DFT results

According to PBE0-D3(BJ) on r²SCAN+rVV10 geometries, the reaction Si-H + HCl → Si-Cl + H2 of one molecule with one Si-H bond in amorphous SiC:H dielectric whose H atomic fraction is 42% (represented by Si40C44H60) (at one 1.49 Å bond picked for a low transition state and for a low product, with the attacked Si bonded to 1 H and 3 C, and the leaving H to 1 Si) (remark: barely checked against measurements; the glass is a bond-switching model; probably about 0.2 eV too low, to judge by coupled cluster on molecules) has an ETS (vs. free gas + empty glass) of 0.70 eV and an E_act with respect to the molecule's most favorable state next to the bond of 0.71 eV.
According to rev-vdW-DF2, the band of the bend of OH bonded to Hf (one mode per cell) at the reacting site before the step O-H* + SiMe2(NMe2)2 → O-SiMe2(NMe2)* + HNMe2 on hydroxylated m-HfO2(-111) surface (OH coverage: 2.3 nm⁻² terminal, 2.3 nm⁻² bridging) (1.3 nm² cell) (remark: such values missed their lab check in r2SCAN+rVV10) has a harmonic wavenumber of 679 1/cm.
According to DFT (r2SCAN), amorphous SiOCN with 11% H and one added Ru atom (charge +2, mean over cells' lowest sites) (remark: this method missed its lab check; the glass is a bond-switching model) has a nearest-neighbor distance of Ru of 2.11 angstrom.
At the DFT (r2SCAN) level, an N vacancy near the interface of Si3N4 deposited on the polar faces of Al0.25Ga0.75N (2.3 Å into the amorphous Si3N4 from interface 2, the N face, (000-1), of Al0.25Ga0.75N against Si3N4, at a site bonded to 3 Si) (remark: one site in one model; a nearby site is lower; a lower state of another sort isn't counted; the defect moves or rebonds away from this site; not converged with the cell's size; the same calculation in HSE06 missed its lab check) shows a disproportionation energy U_eff for 2 D^q → D^(q+1) + D^(q−1), q = 0 of -0.60 eV and a disproportionation energy U_eff for 2 D^q → D^(q+1) + D^(q−1), q = -1 of 2.95 eV.
At the DFT (r2SCAN) level, Os on Si's site in 4H-SiC in P63mc (on the quasi-cubic site of Si, net spin 1 μB at charge +1 and 0 μB at charge 0, in a metastable form at charge 0) (remark: such barriers missed their lab check, and real ones can be far lower) shows a Marcus activation energy for hole capture by the defect in charge state 0 of 0.40 eV.
According to harmonic transition-state theory on rev-vdW-DF2, the reaction MoOCl4* → MoCl4* + O* on Si-terminated tetragonal MoSi2(112) (remark: this method missed its lab check on barriers; the surface itself rearranges; an earlier saddle may be higher; it probably has a faster way to split; only an estimate, as no saddle converged; further bonds break past the saddle) has a log10 of the forward rate constant in s⁻¹ at 200 °C of 9.7, a log10 of the forward rate constant in s⁻¹ at 300 °C of 10.2, a log10 of the forward rate constant in s⁻¹ at 400 °C of 10.5, a 300 °C reverse rate constant per site at unit coverages, log10(k/s⁻¹) of 7.1 and a log10 γ at 300 °C, γ = reaction probability per gas-surface collision of 0.0.
According to LAK on r²SCAN geometries, a Zn atom (bonded to 5 O; 3.41 Å from the defect) at an O vacancy (charge 0; the missing O was bonded to 2 In and 1 Ga; nearest metals Ga at 1.4 Å, In at 1.8 Å, In at 2.3 Å, Zn at 2.7 Å and Zn at 3.4 Å) in amorphous In-Ga-Zn-O (In:Ga:Zn = 4:2:3) (remark: such values missed their lab check; a learned potential made the glass) has a QCC C_Q for Zn-67 of 19.6 MHz.
At the rev-vdW-DF2 level, formation of cyclo[C(CH2CH3)(SiCl)CHCHCHCH]* and Cl* from cyclo[C(CH2CH3)(SiCl2)CHCHCHCH]* on the NiSi(111) facet with Ni/Si termination (remark: this method missed its lab check; the saddle has no imaginary mode on a rigid slab; the barrier may be too low, as DFT didn't follow the whole path) shows an energy barrier for the surface reaction from the adsorbed initial state of 0.19 eV.